* AlGaAs2 (Cm), Ge substituting for Ga (site 3 of 3), 1 in 9: revPBE+D3(BJ) (remark: doubtful: it includes the strain energy of another functional's geometry) substitutional energy 1.3 eV